First-principles data

Calculations on Hf3S5Se [Cm, No. 8] (+1.5% shear strain between [010] and [100]) with rev-vdW-DF2 yield a hole effective mass (harmonic mean over directions) of 0.339 m₀, a strain-induced change in total energy of 0.378 meV per atom and a tangential stress of 0.357 GPa.
Calculations on MgMnO6Te [P312, No. 149] (at 2 GPa) with r²SCAN (remark: not the ground state) yield a hole effective mass (harmonic mean over directions) of 2.746 m₀ and a largest atomic spin magnetic moment of 2.785 μB.
With PBEsol+D3(BJ), we obtain for Ga7InSSe7 [P3m1, No. 156] a hole effective mass (harmonic mean over directions) of 0.268 m₀.
Calculations on strontium monosulfide (SrS) [Pm-3m, No. 221] (at 3 GPa) with PBEsol yield a hole effective mass (harmonic mean over directions) of 0.387 m₀.
With r²SCAN, we obtain for LuTaSe4 [P2/c] a hole effective mass (harmonic mean over directions) of 0.338 m₀.
Calculations on AgCa2Cl6Li [R3, No. 146] with LAK (remark: doubtful) yield a hole effective mass (harmonic mean over directions) of 4.035 m₀.
Calculations on gahnite (zinc aluminate) (-1% uniaxial strain along [110]) with r²SCAN (remark: doubtful) yield a hole effective mass (harmonic mean over directions) of 1.018 m₀.
With rev-vdW-DF2, we obtain for Cs2SnClBr5 [I4mm] (remark: doubtful) a hole effective mass (harmonic mean over directions) of 1.086 m₀.
Calculations on chalcopyrite-type CuN2P (+1.6% biaxial strain in the (100) plane, other dimensions held) with PBEsol (remark: doubtful) yield a hole effective mass (harmonic mean over directions) of 1.784 m₀.
With PBEsol, we obtain for strontium dioxide (SrO2) [Pnma, No. 62] (+1.5% biaxial strain in the (010) plane) (remark: doubtful) a hole effective mass (harmonic mean over directions) of 1.561 m₀.
Calculations on BiCa2K2Sb [P4mm, No. 99] with LDA yield a hole effective mass (harmonic mean over directions) of 2.458 m₀, a Hill-averaged shear modulus G_H of 9.71 GPa, a Young's modulus E in the Hill approximation of 25.31 GPa, a C11 of 39.66 GPa and a C12 of 6.46 GPa.
With HLE16, we obtain for BiC3LuN6 [R3, No. 146] (-2% biaxial strain in the (0001) plane) (remark: doubtful) a hole effective mass (harmonic mean over directions) of 2.588 m₀.
With HSE06, we obtain for double perovskite La2LiO6Ta (at 6 GPa) (remark: doubtful) a hole effective mass (harmonic mean over directions) of 1.419 m₀.
With PBEsol, we obtain for iron trigallide (FeGa3) [P42/mnm, No. 136] a hole effective mass (harmonic mean over directions) of 1.265 m₀.
With r²SCAN, we obtain for magnesium antimonate (MgSb2O6) [P-31m, No. 162] (remark: doubtful) a hole effective mass (harmonic mean over directions) of 3.069 m₀.
With r²SCAN+rVV10, we obtain for Br2Cl4KMgSb [C2, No. 5] a hole effective mass (harmonic mean over directions) of 2.272 m₀.
With TASK, we obtain for carbon dioxide (CO2) [Pbcn, No. 60] (at 3 GPa) (remark: doubtful) a hole effective mass (harmonic mean over directions) of 2.749 m₀.
Calculations on Mg3HgZn2S6 [Cm] with BLYP+D3(BJ) yield a hole effective mass (harmonic mean over directions) of 0.628 m₀.
With optB88-vdW, we obtain for Al2PoTe2 [Imm2, No. 44] a hole effective mass (harmonic mean over directions) of 0.595 m₀, a Hill-averaged shear modulus G_H of 16.66 GPa, a Young's modulus E in the Hill approximation of 42.58 GPa, a Hill-averaged Poisson ratio of 0.278 and a v_L (polycrystal) of 3.277 km s⁻¹.
With r²SCAN+D3(BJ), we obtain for C4H12Cl2PtS2 [P21/c, No. 14] (at 1.5 GPa) (remark: doubtful: two programs disagree under rVV10) a hole effective mass (harmonic mean over directions) of 6.373 m₀.
Calculations on MgO7Si2Ti [C2, No. 5] with PBEsol yield a hole effective mass (harmonic mean over directions) of 1.984 m₀ and a median photon energy hν for optical transitions of 8.452 eV.
Calculations on B6NP5 [Pmm2] (+3% biaxial strain in the (001) plane, other dimensions held) with r²SCAN yield a hole effective mass (harmonic mean over directions) of 0.285 m₀, a median photon energy hν for optical transitions of 6.435 eV, a strain-induced change in total energy of 25.74 meV per atom and an avg. in-plane stress (+ = tension) of 12.37 GPa.
Calculations on monoclinic magnesium wolframate (+1% biaxial strain in the (001) plane, other dimensions held) with r²SCAN+rVV10 (remark: doubtful) yield a hole effective mass (harmonic mean over directions) of 2.508 m₀.
With HLE17, we obtain for CaPdO3 [P63mc] (on the lattice of CaNiO3) a hole effective mass (harmonic mean over directions) of 2.375 m₀.
With LDA, we obtain for CH7N3O3 [P21/c] (remark: doubtful) a hole effective mass (harmonic mean over directions) of 1.771 m₀.
With HSE06+D3(BJ), we obtain for CH7Ga3O [P-1] (-2.4% biaxial strain in the (010) plane) (remark: doubtful) a hole effective mass (harmonic mean over directions) of 1.067 m₀.
With r²SCAN, we obtain for Al2O5Si [Cmcm, No. 63] (on the lattice of Al2TiO5) a hole effective mass (harmonic mean over directions) of 1.901 m₀.
With HSEsol, we obtain for Al4BGaSb6 [P3m1, No. 156] (remark: doubtful: the gap is so narrow that the bands may be inverted) a hole effective mass (harmonic mean over directions) of 0.134 m₀.
With r²SCAN, we obtain for ordered PbSe0.5S1.5 [Pmc21, No. 26] (remark: doubtful: the gap is so narrow that the bands may be inverted) a hole effective mass (harmonic mean over directions) of 0.205 m₀.
With r²SCAN+rVV10, we obtain for C24H15F6O8BiS8 [P-1, No. 2] (remark: doubtful) a hole effective mass (harmonic mean over directions) of 1.905 m₀.
Calculations on LuO6SbZn2 [C2/m, No. 12] with TASK (remark: doubtful) yield a hole effective mass (harmonic mean over directions) of 1.404 m₀.
With PBEsol, we obtain for bct-boron nitride a hole effective mass (harmonic mean over directions) of 0.683 m₀.